{"formula": "α-cristobalite SiO2(101) surface with 4.9 single silanol groups/nm²", "case": "reaction O-Si(NMe2)3* + H2O → O-Si(NMe2)2(OH)* + HNMe2 (co-reactant's ligand exchange; following O-H* + Si(NMe2)4 → O-Si(NMe2)3* + HNMe2; the grafted Si is bonded to one O of the surface), computational cell spanning 1.63 nm^2", "xc": "transition-state theory on RPBE//r2SCAN+rVV10", "remark": "r2SCAN+rVV10 missed its lab check on barriers", "log10 of the rate of crossing the barrier in s⁻¹ (from the gas at 1 Torr, per free site, 100 °C)": -14.0, "log10 of the rate of crossing the barrier in s⁻¹ (from the gas at 1 Torr, per free site, 200 °C)": -10.9, "log10 of the rate of crossing the barrier in s⁻¹ (from the gas at 1 Torr, per free site, 300 °C)": -8.8, "log10 of the rate of crossing the barrier in s⁻¹ (from the gas at 1 Torr, per free site, 400 °C)": -7.4, "log10 of the rate constant of crossing the barrier in s⁻¹ (from the adsorbed state, 100 °C)": -6.8, "log10 of the rate constant of crossing the barrier in s⁻¹ (from the adsorbed state, 200 °C)": -2.9}